DFT results

[PBEsol] La3YO6 [Cm]: min. Y–1NN distance = 2.206 Å, longest Y bond length in the first coordination shell = 2.741 Å
[PBEsol] YSc6InN8 [C2/m, #12]: min. Y–1NN distance = 2.281 Å, longest Y bond length in the first coordination shell = 2.352 Å
[r²SCAN] Y6ScInN8 [C2/m, #12]: min. Y–1NN distance = 2.368 Å, longest Y bond length in the first coordination shell = 2.445 Å
[PBEsol] YSc2In3N6 [C2/m, #12]: min. Y–1NN distance = 2.323 Å, longest Y bond length in the first coordination shell = 2.387 Å
[PBEsol] Y2TaNbO8 [C2, #5]: min. Y–1NN distance = 2.282 Å, longest Y bond length in the first coordination shell = 2.435 Å
[PBEsol] Y3ScSi6N8O6 [Cm, #8]: min. Y–1NN distance = 2.331 Å, longest Y bond length in the first coordination shell = 2.920 Å
[PBEsol] YNbO4 [P2/c]: min. Y–1NN distance = 2.295 Å, longest Y bond length in the first coordination shell = 2.428 Å
[r²SCAN] LaYAl2O6 [R32, #155], +2.4% uniaxial strain along [11-20] (remark: doubtful: the cells may differ in a second way, such as a distortion that only some of them made, so their differences needn't come from the stated change): min. Y–1NN distance = 2.307 Å, longest Y bond length in the first coordination shell = 2.334 Å
[PBE] YSc4N5 [C2/m, #12]: min. Y–1NN distance = 2.363 Å, longest Y bond length in the first coordination shell = 2.365 Å